DFT results

formula & case & theory & shortest bond length Ni-Al [Å] & longest bond length Ni-Al [Å] & shortest bond length Ni-Ni [Å] & longest bond length Ni-Ni [Å] & bond length Ni-Al (to the adsorbate) [Å] \\
\hline
clean NiAl(110) surface & surface Ni atom (bonded to 6 Al and 4 Ni, and to Al of the adsorbate; 0.2 Å below the adsorbate-free surface's top heavy atom) beside intact adsorbed AlMe2(OiPr), at a coverage of 1.08/nm² & r2SCAN+rVV10 & 2.38 & 2.53 & 2.78 & 2.92 & 2.57 \\